Calculated properties

Mg-Cu-Ga compound Mg2CuGa in P21/m by r²SCAN → shear modulus μ 34.3 GPa, modulus of elasticity 87.2 GPa, Poisson ratio 0.27, density 4.38 g cm⁻³, bulk modulus B 62.2 GPa, AU 1.2
La-Zn-Al compound La2Zn2Al in C2/m by r²SCAN → shear modulus μ 22.6 GPa, modulus of elasticity 58.8 GPa, Poisson ratio 0.30, density 5.83 g cm⁻³, bulk modulus B 49.5 GPa, AU 2.1